According to DFT-LDA, Na2BrF (P4/mmm) (remark: doubtful: it includes the strain energy of another functional's geometry) has a mixing energy relative to NaF and NaBr in the Fm-3m structure of 234.3 meV/atom.

At the MS2 level, Br3 F1 Na4 (Pm-3m) (remark: doubtful: it includes the strain energy of another functional's geometry) shows a mixing energy relative to NaF and NaBr in the Fm-3m structure of 128.9 meV/atom.

According to MS2, Na4BrF3 (Pm-3m) (remark: doubtful: it includes the strain energy of another functional's geometry) has a mixing energy relative to NaF and NaBr in the Fm-3m structure of 212.0 meV/atom.